Ga32As31 [P-43m], (110) surface / PET-MAD, on structures that it relaxed and DFT didn't (remark: on the Ga8As7 side of (110), nearest to As and Ga) / barrier to splitting gaseous H2 by a learned potential, which relaxed the structures: 0.27 eV / transition-state energy for splitting H2 by a learned potential, which relaxed the structures: 0.27 eV
Sc₃TiTa₄C₈ [R-3m, No. 166], (01-12)-oriented surface / PET-MAD, on structures that it relaxed and DFT didn't (remark: on the ScTaC2 side of (01−12), next to C and Sc) / barrier to splitting gaseous H2 by a learned potential, which relaxed the structures: 0.31 eV / barrier to splitting adsorbed H2 by a learned potential, which relaxed the structures: 0.42 eV / transition-state energy for splitting H2 by a learned potential, which relaxed the structures: 0.31 eV
HgZn₃₄PtTe₃₆ [Pmm2, No. 25], (010)-oriented surface / PET-MAD, on structures that it relaxed and DFT didn't (remark: on the HgZnPtTe3 side of (010), next to Pt) / barrier to splitting gaseous H2 by a learned potential, which relaxed the structures: 0.96 eV / barrier to splitting adsorbed H2 by a learned potential, which relaxed the structures: 1.01 eV / transition-state energy for splitting H2 by a learned potential, which relaxed the structures: 0.96 eV / energy of H2's fragments side by side by a learned potential, which relaxed the structures: 0.52 eV
BaMnO₂ [P3₁21, No. 152], (01-12)-oriented surface / PET-MAD, on structures that it relaxed and DFT didn't (remark: on (01−12), with the saddle 0.59 eV below the gas) / barrier to splitting gaseous H2 by a learned potential, which relaxed the structures: 0.00 eV
CuPdO₂ [Pmmm, No. 47], (101)-oriented surface / PET-MAD, on structures that it relaxed and DFT didn't (remark: on (101), next to Cu and O) / barrier to splitting gaseous H2 by a learned potential, which relaxed the structures: 0.73 eV / transition-state energy for splitting H2 by a learned potential, which relaxed the structures: 0.73 eV / energy of H2's fragments side by side by a learned potential, which relaxed the structures: -0.08 eV